First-principles data

Q: What does PBE give for InBi [P6_3/mmc]?
A: The mean Fermi velocity ⟨v_F⟩ is 7.762 10⁵ m/s and the structural energy difference relative to the P4/nmm form is 87.68 meV per atom.

Task: estimate the PBE result for 4H-Cu (remark: doubtful).
Answer: mean Fermi velocity ⟨v_F⟩ 10.20 10⁵ m/s

Task: estimate the PBEsol result for CuAl2 [I4/mmm] (remark: doubtful).
Answer: mean Fermi velocity ⟨v_F⟩ 10.31 10⁵ m/s

Q: What does PBE give for α-MnTe [P63/mmc] (-3% uniaxial strain along [0001])?
A: The mean Fermi velocity ⟨v_F⟩ is 2.702 10⁵ m/s, the largest local magnetic moment (spin contribution) is 3.955 μ_B, the elastic strain energy is 3.837 meV per atom and the σ (uniaxial, tension positive) is -1.548 GPa.
When unstrained MnTe (NiAs type, P63/mmc) is measured, the ordered moment is 5 μB (for Mn).